DFT results

compound, symmetry, system, theory, result
Mg2TiSiO6, R3, -1.2% uniaxial strain along [0001], MACE-MPA-0 (machine-learned potential), strain-induced change in total energy 1.150 meV atom⁻¹; uniaxial tensile stress (negative in compression) -3.152 GPa
trigonal Mg2ZnO3, No. 164, +1.5% (0001) biaxial strain, PBEsol, strain-induced change in total energy 4.506 meV atom⁻¹; mean in-plane stress σ∥ (positive = tensile) 5.266 GPa
trigonal MgCdZn2O4, No. 156, -1.5% (0001) biaxial strain, MACE-MPA-0 (machine-learned potential), strain-induced change in total energy 3.017 meV atom⁻¹; mean in-plane stress σ∥ (positive = tensile) -2.464 GPa
rhombohedral Ni2Cu5, No. 166, +2.4% (0001) biaxial strain, SevenNet-0 (machine-learned potential), strain-induced change in total energy 8.577 meV atom⁻¹; mean in-plane stress σ∥ (positive = tensile) 4.778 GPa